Computed values

## AgBiW2O8 (space group C2/m), electrons
r2SCAN + SOC results
Seebeck coefficient at 300 K (doping 1e+18 per cm³): -588 μV/K
Seebeck coefficient at 300 K (doping 1e+19 per cm³): -391 μV/K
Seebeck coefficient at 300 K (doping 1e+20 per cm³): -198 μV/K
Seebeck coefficient at 300 K (doping 1e+21 per cm³): -53 μV/K

## Zn2InTaN4 (space group Pmn2_1, orthorhombic), hole transport
HSE06 + SOC results
Seebeck coefficient at 600 K (doping 1e+18 per cm³): 645 μV/K
Seebeck coefficient at 600 K (doping 1e+19 per cm³): 448 μV/K
Seebeck coefficient at 600 K (doping 1e+20 per cm³): 260 μV/K
Seebeck coefficient at 600 K (doping 1e+21 per cm³): 122 μV/K